First-principles data

CaY$_{2}$O$_{2}$(100) in I4/mmm, 9.7 Å film | BEEF-vdW | electron work function 2.77 eV
PtZn$_{3}$(100) in Pmmn, 8.7 Å film | r2SCAN+SOC | electron work function 4.80 eV
Pt7Ga2Sn in I4/mmm, (100) surface, 8.1 Å film | r2SCAN+SOC | electron work function 4.98 eV
VPd$_{2}$Cu, (110)-oriented film, about 8 Å thick, with Ni for the outermost Cu | GGA-PBEsol | electron work function 4.73 eV
CaRuRhC$_{2}$(100) in I$\bar{4}$m2, 3.7 Å film | SOGGA (remark: doubtful) | electron work function 4.72 eV
Ba$_{2}$NiCu(11$\bar{2}$0) in R3m, 4.3 Å film | GGA-PBEsol | electron work function 2.59 eV
Sc$_{2}$Pd$_{2}$Ga(100) in Immm, 8.5 Å film | r²SCAN | electron work function 4.11 eV
Cu$_{2}$SnS$_{3}$(010) in Imm2, 17.1 Å film | DFT-LDA | electron work function 5.06 eV
MgHf$_{2}$Ni$_{2}$, (100)-oriented film, about 7 Å thick (on the ordered crystal's own axes), with Sc for the outermost Hf | OFR2 | electron work function 3.56 eV
Au$_{5}$Ag$_{2}$(100) in C2/c, 12.8 Å film | HSE | electron work function 4.81 eV
Nb$_{4}$N$_{5}$(110) in I4/m, 4.8 Å film | r2SCAN+SOC | electron work function 3.45 eV
Ta$_{4}$Rh$_{5}$, (100)-oriented film, about 8 Å thick ({110} on the underlying cubic axes) | r²SCAN | electron work function 4.19 eV
Co$_{3}$NiCu$_{2}$(11$\bar{2}$0) in P$\bar{6}$m2, 3.7 Å film | HSE (remark: doubtful: the run may have ended in a false, metastable or unconverged electronic or spin state) | electron work function 4.13 eV
CoPtCu$_{4}$(10$\bar{1}$0) in P$\bar{3}$m1, 9.0 Å film | HSE12s | electron work function 4.53 eV
Ca$_{2}$Mn$_{2}$P$_{2}$N(010) in C2/m, 9.2 Å film | GGA-PBEsol | electron work function 3.86 eV
LaNiAu$_{2}$(001) in Cmcm, 15.0 Å film | r2SCAN+rVV10 | electron work function 4.41 eV
BaLa3, (11-20) film, about 11 Å thick, with Ca for the outermost Ba | GGA-PBEsol | electron work function 2.91 eV
MgSc$_{3}$Zn(110) in Cmcm, 9.1 Å film | GGA-PBEsol | electron work function 3.36 eV
BaTlAs(11$\bar{2}$0) in P3m1, 4.6 Å film | r2SCAN+D4 (remark: doubtful) | electron work function 3.01 eV
VWAl(11$\bar{2}$0) in P3m1, 6.5 Å film | MS0 | electron work function 4.64 eV
Ba$_{2}$Pt$_{4}$InSn(10$\bar{1}$0) in P$\bar{3}$m1, 8.0 Å film | r²SCAN | electron work function 3.43 eV
LaRhSb$_{2}$(101) in P4/nmm, 12.0 Å film | rev-vdW-DF2 | electron work function 4.25 eV
Nb$_{5}$WMn$_{4}$(101) in P4/mmm, 9.0 Å film | HSE | electron work function 4.09 eV
PtAg$_{3}$(010) in C2/m, 8.5 Å film | r2SCAN+SOC | electron work function 4.43 eV
BaRh$_{2}$In(10$\bar{1}$0) in P6$_{3}$/mmc, 12.0 Å film | r²SCAN | electron work function 2.95 eV
ScPdCuSn in F-43m, (110) surface, 4.5 Å film | MVS | electron work function 3.93 eV
Ba$_{2}$NiGe(11$\bar{2}$0) in R3m, 8.5 Å film | mTASK | electron work function 1.39 eV
MgNi4As2 in P42/mnm, (001) surface, 3.7 Å film | r2SCAN+rVV10 | electron work function 4.59 eV
Ti4NbRu5 in P4/mmm, (110) surface, 8.7 Å film | BLYP | electron work function 3.74 eV
ScHfP$_{2}$(10$\bar{1}$0) in R$\bar{3}$m, 5.3 Å film | GGA-PBEsol | electron work function 4.20 eV
Ba2Sr6Au in Fm-3m, (111) surface, 21.1 Å film | HSE | electron work function 2.51 eV
ScInTe$_{2}$, (10$\bar{1}$0)-oriented film, about 11 Å thick (on the ordered crystal's own axes), with Ag for the outermost In | r²SCAN | electron work function 3.90 eV